Zr₂Ta₂WC₅ [C2/m, monoclinic], Zr-site Ti, 1-in-6 replacement by r2SCAN+D3(BJ) -> electronic DOS in a window of about ±0.4 eV centered on the Fermi energy 0.271 states/eV per atom
WMoS₂Te₂ [P2/m, monoclinic] by r2SCAN+D3(BJ) -> directional harmonic mean hole mass ⟨1/m_h*⟩⁻¹ 0.787 m0
Ti₃Cu₄Al₂ [P-3m1, trigonal], (11-20) face, film 4.2 angstroms in thickness by DFT-HSE06 -> calculated band gap E_g 0.0 eV
Tl₂AlF₅ [Cmcm, orthorhombic] by DD-r2SCANH -> calculated maximum bandgap in the neighbourhood of the Fermi energy 6.878 eV, calculated HOMO-LUMO energy gap ΔE_HL 6.878 eV
MgSc3Ru2 [P4/mmm], (110) surface, 4.5 Å film by DFT-r2SCAN -> surface energy per unit area 1.6 J/m²
Ir₂Pt [P-3m1, trigonal], (0001) face, film 13.4 angstroms in thickness by rev-vdW-DF2 (remark: doubtful: it includes the strain energy of another functional's geometry) -> surface energy per unit area 3.0 J/m²
Ag₇Cu [I4/mmm, tetragonal], neutral interstitial O, 32-atom simulation cell, Ag-rich chemical potentials by DFT-PBEsol (remark: doubtful) -> formation enthalpy 0.3 eV
In8P5Sb3 [Pm], neutral Sb-on-In antisite (site 6 of 8), 32-atom cell, from the pure elements by DFT-HSE06 (remark: doubtful: it includes the strain energy of another functional's geometry) -> formation enthalpy 1.8 eV